Formula	System	Method	Remark	Net spin on all the As atoms [electrons]	Net spin on all the Ga atoms [electrons]	Net spin on all the Te atoms [electrons]
GaAs	pair made of a Ga-site vacancy and As-site Te (V_Ga–Te_As), defect charge 0, total spin 1, approximate point group C3v	HSE06	the ground state is unsure; probably depends on the cell's size	1.73	0.25	0.02